crystal	symmetry	case	method	remark	result
BaCuTe2 (barium copper telluride)	P4/nmm	ε_biax = -0.5% in the (001) plane	DFT-r2SCAN	-	mean density of states in a window of roughly ±0.2 eV centred on E_F 0.200 states/eV per atom; energy relative to the unstrained structure 0.408 meV per atom; average in-plane stress (tensile positive) -0.475 GPa
Fe-Ir compound Fe3Ir	P4/mmm	-	WC	-	mean density of states in a window of roughly ±0.2 eV centred on E_F 0.806 states/eV per atom; avg. Fermi velocity v_F 3.048 10⁵ m/s; spin polarization around the Fermi energy 3.77 %; highest spin moment of any atom 2.667 Bohr magnetons
Rh3Ir	P63/mmc	on the lattice of Rh3Co	r²SCAN-L	-	mean density of states in a window of roughly ±0.2 eV centred on E_F 1.386 states/eV per atom
HfPdFeGa	F-43m	-	SCAN	not the ground state	mean density of states in a window of roughly ±0.2 eV centred on E_F 0.464 states/eV per atom; avg. Fermi velocity v_F 4.156 10⁵ m/s; spin polarization around the Fermi energy 13.44 %; highest spin moment of any atom 1.453 Bohr magnetons
MnCoPtAl	F-43m	-	DFT (LDA)	-	mean density of states in a window of roughly ±0.2 eV centred on E_F 0.372 states/eV per atom; avg. Fermi velocity v_F 4.964 10⁵ m/s; spin polarization around the Fermi energy 18.79 %; highest spin moment of any atom 3.212 Bohr magnetons; MAE per atom (> 0 for easy axis) 0.000 meV per atom; magnetocrystalline anisotropy energy density (positive for an easy axis) 0.000 MJ/m³
Ni-Cu-Ti compound Ni2CuTi5	Imm2	lattice fixed to that of Ni2CuAl5	DFT-HSE06	-	mean density of states in a window of roughly ±0.2 eV centred on E_F 0.597 states/eV per atom
Mg3Pd4Sn2	P-3m1	-	optB86b-vdW	-	mean density of states in a window of roughly ±0.2 eV centred on E_F 0.301 states/eV per atom
HfZrW4	F-43m	-	DFT-PBEsol	-	mean density of states in a window of roughly ±0.2 eV centred on E_F 0.431 states/eV per atom
ordered Al0.5Ga0.5	Amm2	-	DFT-r2SCAN	-	mean density of states in a window of roughly ±0.2 eV centred on E_F 0.335 states/eV per atom
Hf-Mn-Rh compound Hf2MnRh	P4/mmm	-	HSE12	-	mean density of states in a window of roughly ±0.2 eV centred on E_F 0.163 states/eV per atom
BaMoS3	Pm-3m	-	PBEsol+SOC	-	mean density of states in a window of roughly ±0.2 eV centred on E_F 0.551 states/eV per atom
CdRhTe	F-43m	-	DFT (LDA)	-	mean density of states in a window of roughly ±0.2 eV centred on E_F 0.581 states/eV per atom; avg. Fermi velocity v_F 5.328 10⁵ m/s
Hf-Ta-Ag compound Hf5TaAg2	P-4m2	+1.2% uniaxial deformation along [001]	DFT-PBEsol	-	mean density of states in a window of roughly ±0.2 eV centred on E_F 0.920 states/eV per atom; energy relative to the unstrained structure 2.052 meV per atom; σ_uniaxial (tensile > 0) 2.811 GPa
TaPt2S3Se3	Cm	ε_biax = +2.4% in the (100) plane	r²SCAN+D3(BJ)	-	mean density of states in a window of roughly ±0.2 eV centred on E_F 0.499 states/eV per atom; energy relative to the unstrained structure 5.759 meV per atom; average in-plane stress (tensile positive) 1.785 GPa
Co-Ni-Ga compound Co2NiGa	P4/mmm	lattice fixed to that of Pt2NiGa	DFT (LDA)	-	mean density of states in a window of roughly ±0.2 eV centred on E_F 1.652 states/eV per atom; avg. Fermi velocity v_F 1.336 10⁵ m/s; spin polarization around the Fermi energy -86.15 %; highest spin moment of any atom 1.345 Bohr magnetons
Y-Pt-Zn-Ga compound Y2Pt4ZnGa3	P-4m2	-2.4% uniaxial deformation along [110]	mBEEF	-	mean density of states in a window of roughly ±0.2 eV centred on E_F 0.391 states/eV per atom; energy relative to the unstrained structure 4.744 meV per atom; σ_uniaxial (tensile > 0) -3.327 GPa
W-Al compound WAl3	I4/mmm	-	DFT-r2SCAN	-	mean density of states in a window of roughly ±0.2 eV centred on E_F 0.625 states/eV per atom; avg. Fermi velocity v_F 4.168 10⁵ m/s
Pd-Tl compound PdTl6	P4/mmm	lattice fixed to that of PdIn6	DFT-r2SCAN	-	mean density of states in a window of roughly ±0.2 eV centred on E_F 0.492 states/eV per atom
Y3AgPd2Si2Ge	Amm2	+3% uniaxial deformation along [100]	DFT-PBEsol	-	mean density of states in a window of roughly ±0.2 eV centred on E_F 0.569 states/eV per atom; energy relative to the unstrained structure 4.965 meV per atom; σ_uniaxial (tensile > 0) 2.934 GPa
Sb3GaN4	P3m1	lattice fixed to that of In3GaN4	DFT (LDA)	-	mean density of states in a window of roughly ±0.2 eV centred on E_F 0.411 states/eV per atom
Ta-Al compound Ta3Al4	I4/mmm	lattice fixed to that of Mo3Al4	MS0	-	mean density of states in a window of roughly ±0.2 eV centred on E_F 0.654 states/eV per atom
TiB2 (titanium diboride)	R-3m	-	optB88-vdW	-	mean density of states in a window of roughly ±0.2 eV centred on E_F 0.380 states/eV per atom
Co-Pt-Cu compound Co2PtCu2	R-3m	-	DFT-r2SCAN	-	mean density of states in a window of roughly ±0.2 eV centred on E_F 0.644 states/eV per atom; spin polarization around the Fermi energy -56.66 %; highest spin moment of any atom 1.965 Bohr magnetons
In-Au-Sn compound In2Au2Sn3	I4/mmm	-	MS1	-	mean density of states in a window of roughly ±0.2 eV centred on E_F 0.405 states/eV per atom
Pt2Pd5	C2/m	-	DFT-PBEsol	-	mean density of states in a window of roughly ±0.2 eV centred on E_F 1.944 states/eV per atom
DyPd5Ge2 (dysprosium palladium germanide)	Immm	-	DFT-PBEsol	-	mean density of states in a window of roughly ±0.2 eV centred on E_F 1.245 states/eV per atom; spin polarization around the Fermi energy -72.85 %; highest spin moment of any atom 4.566 Bohr magnetons
FePdP	P4/nmm	-	r²SCAN-L	-	mean density of states in a window of roughly ±0.2 eV centred on E_F 0.764 states/eV per atom; spin polarization around the Fermi energy -64.42 %; highest spin moment of any atom 0.845 Bohr magnetons
La-Au-In compound La2Au6In	Fm-3m	lattice fixed to that of Sr2Au6In	DFT-PBEsol	doubtful	mean density of states in a window of roughly ±0.2 eV centred on E_F 0.562 states/eV per atom
PbGeS3	P-31m	-	rev-vdW-DF2	doubtful	mean density of states in a window of roughly ±0.2 eV centred on E_F 0.525 states/eV per atom
Y-Zr compound YZr8	P6/mmm	-	r²SCAN+SOC	-	mean density of states in a window of roughly ±0.2 eV centred on E_F 0.656 states/eV per atom
Fe-Pt-Zn compound FePt2Zn	P4/mmm	ε_biax = -1.2% in the (001) plane	PBEsol+SOC	-	mean density of states in a window of roughly ±0.2 eV centred on E_F 0.492 states/eV per atom; highest spin moment of any atom 2.913 Bohr magnetons; largest magnitude of the atomic orbital moment μ_L 0.069 Bohr magnetons
La-Ru-Al compound LaRuAl	C2/m	-	r²SCAN+rVV10	-	mean density of states in a window of roughly ±0.2 eV centred on E_F 0.587 states/eV per atom